Computed values

Q: What does transition-state theory on PBEsol with r2SCAN+rVV10's prefactor give for an isolated Cu adatom on Ag(110) (remark: the same calculation in r2SCAN+rVV10 missed its lab check on barriers; the prefactor is assumed, and may be tenfold off)?
A: The per-path rate constant for adatom exchange with a surface atom at 25 °C is 6.1e+06 s⁻¹, the per-path rate constant for adatom exchange with a surface atom at 100 °C is 8e+07 s⁻¹, the per-path rate constant for adatom exchange with a surface atom at 250 °C is 1.5e+09 s⁻¹ and the per-path rate constant for adatom exchange with a surface atom at 400 °C is 7.7e+09 s⁻¹.

Task: estimate the transition-state theory on PBEsol result for an isolated Fe adatom on Pd(100) (remark: the same calculation in r2SCAN+rVV10 missed its lab check on barriers; the prefactor is assumed, and may be tenfold off).
Answer: per-path rate constant for adatom exchange with a surface atom at 25 °C 19 s⁻¹, per-path rate constant for adatom exchange with a surface atom at 100 °C 3600 s⁻¹, per-path rate constant for adatom exchange with a surface atom at 250 °C 1.4e+06 s⁻¹ and per-path rate constant for adatom exchange with a surface atom at 400 °C 3.9e+07 s⁻¹

Task: estimate the transition-state theory on RPBE result for a single W adatom on Cu(111) with Ru in a quarter of its top layer (remark: not checked against measurements; the adatom is metastable, as it's lower once it enters or rearranges the surface; the slab's magnetism may be an artefact; the added element's arrangement is assumed; the prefactor is assumed, and may be tenfold off).
Answer: per-path rate constant for adatom exchange with a surface atom at 25 °C 0.068 s⁻¹, per-path rate constant for adatom exchange with a surface atom at 100 °C 54 s⁻¹, per-path rate constant for adatom exchange with a surface atom at 250 °C 120000 s⁻¹ and per-path rate constant for adatom exchange with a surface atom at 400 °C 9.2e+06 s⁻¹